DFT results

According to r²SCAN, Y2Pt3PdGa2 (P3m1) has a unit-cell edge length a of 4.349 Å and a c of 9.106 Å.
According to r²SCAN, GaAl7As8 (Amm2) has a unit-cell edge length a of 4.017 Å, a lattice parameter b of 16.06 Å and a c of 11.35 Å.